According to r2SCAN+rVV10, the etch step (*Ge)2(*GeF)GeF + Br(g) → (*Ge)2GeBrF + *GeF• (Br• breaking the Ge-Ge dimer bond) on Ge(100)-(2×1) slab fully F-capped at the dimers, one F per dimer atom (surface unit cell of 1.28 nm²) has an equilibrium length of the newly formed Ge-Br bond in the optimized product structure of 2.31 Å.